RbAgAsCl6 (space group C2)
functional: optB88-vdW
remark: doubtful: the average over energy may be far from the value at the Fermi level itself, and can even change the other way
density of states N(E) averaged over approximately EF ± 0.2 eV: 0.549 states/eV per atom

Ba2Cu3S5 (space group Cmmm), (001) in-plane biaxial strain of +2%
functional: WC
density of states N(E) averaged over approximately EF ± 0.2 eV: 0.437 states/eV per atom
energy relative to the unstrained structure: 10.07 meV atom⁻¹
mean in-plane stress σ∥ (positive = tensile): 3.334 GPa

VAu (space group P4/mmm)
functional: HSE12s
density of states N(E) averaged over approximately EF ± 0.2 eV: 0.580 states/eV per atom
average Fermi velocity: 4.378 10⁵ m/s

MgLaCo2P2 (space group P-3m1)
functional: DFT (r2SCAN)
density of states N(E) averaged over approximately EF ± 0.2 eV: 0.546 states/eV per atom
Voigt–Reuss–Hill shear modulus: 73.40 GPa
aggregate Young's modulus Y (VRH): 184.2 GPa
C11: 226.9 GPa
C12: 78.80 GPa
C13: 72.58 GPa

LaPdAg2 (space group R3m)
functional: MN12-L
density of states N(E) averaged over approximately EF ± 0.2 eV: 0.484 states/eV per atom
average Fermi velocity: 5.231 10⁵ m/s

B19′ NiTi, +2% uniaxial deformation along [100], cell otherwise fixed
functional: DFT-LDA
density of states N(E) averaged over approximately EF ± 0.2 eV: 0.800 states/eV per atom
average Fermi velocity: 1.965 10⁵ m/s
energy relative to the unstrained structure: 3.460 meV atom⁻¹
uniaxial stress (tension positive): 4.079 GPa

HgPdAu6 (space group I4/mmm)
functional: hybrid DFT (HSE06)
remark: doubtful
density of states N(E) averaged over approximately EF ± 0.2 eV: 0.277 states/eV per atom

MgRh2Ga (space group Fm-3m)
functional: DFT (r2SCAN)
density of states N(E) averaged over approximately EF ± 0.2 eV: 0.274 states/eV per atom
average Fermi velocity: 8.256 10⁵ m/s
Voigt–Reuss–Hill shear modulus: 93.48 GPa
aggregate Young's modulus Y (VRH): 238.2 GPa
C11: 288.9 GPa
C12: 119.4 GPa

ScHfAg4 (space group P4/mmm)
functional: SOGGA
density of states N(E) averaged over approximately EF ± 0.2 eV: 0.440 states/eV per atom

Ti2RuCu (space group P4/mmm)
functional: hybrid DFT (HSE06)
density of states N(E) averaged over approximately EF ± 0.2 eV: 0.698 states/eV per atom
average Fermi velocity: 3.127 10⁵ m/s

MoVIr2 (space group P4/mmm)
functional: hybrid DFT (HSE06)
density of states N(E) averaged over approximately EF ± 0.2 eV: 0.642 states/eV per atom
average Fermi velocity: 6.002 10⁵ m/s

TaPd (space group P4/mmm)
functional: DFT (r2SCAN)
density of states N(E) averaged over approximately EF ± 0.2 eV: 0.722 states/eV per atom
average Fermi velocity: 5.338 10⁵ m/s